A neutral Zn vacancy in LaScZn4 in F-43m (24-atom cell) was studied in LDA, where its density of states within about 0.4 eV of the Fermi level equals 0.794 states/eV per atom. A neutral K interstitial in Cu3AsS4 in P-43m (32-atom cell) was studied in LDA, where its density of states within about 0.4 eV of the Fermi level equals 0.387 states/eV per atom. triclinic TiZr<sub>5</sub>C<sub>6</sub> in P-1, No. 2 was studied in BEEF-vdW, where its density of states within about 0.4 eV of the Fermi level equals 0.160 states/eV per atom. A neutral Ir<sub>Ta</sub> center in hexagonal RhIrTa in P6<sub>3</sub>/mmc, No. 194 (36-atom cell) was studied in N12, where its density of states within about 0.4 eV of the Fermi level equals 0.794 states/eV per atom. trigonal Co<sub>7</sub>Rh<sub>6</sub>Ir in P3m1, No. 156 was studied in r²SCAN, where its density of states within about 0.4 eV of the Fermi level equals 1.014 states/eV per atom, its spin polarisation near the Fermi level equals -20.98 % and its largest spin moment on one atom equals 2.167 μB. Within PBEsol, a Lu<sub>Y</sub> center in orthorhombic Pt<sub>3</sub>FeY<sub>2</sub>Si<sub>4</sub> in C222, No. 21 (1 in 6) is found to have a density of states within about 0.4 eV of the Fermi level of 0.446 states/eV per atom. Within PBEsol, V substituting for Ti in Ti2Nb3Ge3 in P63/mcm (1 in 8) (remark: doubtful: the cells may differ in a second way, such as a distortion that only some of them made, so their differences needn't come from the stated change) is found to have a density of states within about 0.4 eV of the Fermi level of 0.869 states/eV per atom. A Ga<sub>Ti</sub> center in monoclinic ordered Zr<sub>0.5</sub>Ti<sub>0.5</sub>Se<sub>2</sub> in P2/m, No. 10 (1 in 4) was studied in GAM, where its density of states within about 0.4 eV of the Fermi level equals 0.270 states/eV per atom. A Bi<sub>S</sub> center in trigonal SnTaSSe<sub>3</sub> in P3m1, No. 156 (1 in 4) was studied in HSE06+D3(BJ), where its density of states within about 0.4 eV of the Fermi level equals 0.228 states/eV per atom. Within HISS, a neutral H interstitial in La2RhAl4Ge2 in C2/m (36-atom cell) is found to have a density of states within about 0.4 eV of the Fermi level of 0.288 states/eV per atom. A neutral Ta-on-W antisite (next to 8 W) in TaW8 in I4/mmm (27-atom cell) was studied in HISS (remark: doubtful), where its density of states within about 0.4 eV of the Fermi level equals 0.272 states/eV per atom. Within PBEsol, a W<sub>Ta</sub> center (site 1 of 2) in orthorhombic IrTa in Pmma, No. 51 (1 in 12) is found to have a density of states within about 0.4 eV of the Fermi level of 0.727 states/eV per atom. Within PBEsol, SrPtCuAs2 in P4/nmm is found to have a density of states within about 0.4 eV of the Fermi level of 0.275 states/eV per atom. cubic PdMoTi<sub>2</sub> in Fm-3m, No. 225 was studied in MS0, where its density of states within about 0.4 eV of the Fermi level equals 0.512 states/eV per atom. Within OFR2, a neutral W<sub>Mo</sub> center in hexagonal Mo<sub>2</sub>TiWTe<sub>8</sub> in P-6m2, No. 187 (48-atom cell) is found to have a density of states within about 0.4 eV of the Fermi level of 0.269 states/eV per atom. A Hf<sub>Nb</sub> center in orthorhombic MoNbTaP<sub>3</sub> in Amm2, No. 38 (1 in 5) was studied in PBEsol, where its density of states within about 0.4 eV of the Fermi level equals 0.280 states/eV per atom. A neutral Te<sub>i</sub> center in triclinic HgIn<sub>2</sub>Te<sub>2</sub> in P-1, No. 2 (30-atom cell) was studied in r²SCAN (remark: doubtful: a label or description may not fit the structure that was computed), where its density of states within about 0.4 eV of the Fermi level equals 0.319 states/eV per atom. A Bi<sub>Te</sub> center (site 3 of 6) in monoclinic ordered W<sub>0.5</sub>Mo<sub>0.5</sub>Se<sub>0.5</sub>Te<sub>1.5</sub> in Pm, No. 6 (16.7% Bi) was studied in r2SCAN+D3(BJ), where its density of states within about 0.4 eV of the Fermi level equals 0.396 states/eV per atom. Within PBEsol, a neutral V<sub>Se</sub> center in cubic mercury chromium selenide (HgCr<sub>2</sub>Se<sub>4</sub>) in Fd-3m, No. 227 (28-atom cell) is found to have a density of states within about 0.4 eV of the Fermi level of 0.215 states/eV per atom, a spin polarisation near the Fermi level of 83.78 %, a net spin moment of the cell of 23.96 μB and a largest spin moment on one atom of 2.980 μB. Within r²SCAN, Zn substituting for Zr in Co2ZrSi2 in I4/mmm (1 in 5) is found to have a density of states within about 0.4 eV of the Fermi level of 0.468 states/eV per atom. A Hf<sub>La</sub> center in hexagonal PtLaAs in P-6m2, No. 187 (1 in 12) was studied in rSCAN, where its density of states within about 0.4 eV of the Fermi level equals 0.358 states/eV per atom. A neutral V<sub>Mo</sub> center (site 1 of 4) in tetragonal Mo<sub>7</sub>Ta in P4/mmm, No. 123 (32-atom cell) was studied in r²SCAN, where its density of states within about 0.4 eV of the Fermi level equals 0.602 states/eV per atom. Within r2SCAN+rVV10, triclinic RhIr<sub>5</sub>Hf<sub>6</sub> in P-1, No. 2 is found to have a density of states within about 0.4 eV of the Fermi level of 0.441 states/eV per atom. Within PBEsol, tetragonal FeSrBa<sub>2</sub>O<sub>6</sub> in I4/m, No. 87 is found to have a density of states within about 0.4 eV of the Fermi level of 0.532 states/eV per atom, a spin polarisation near the Fermi level of -47.80 % and a largest spin moment on one atom of 2.236 μB.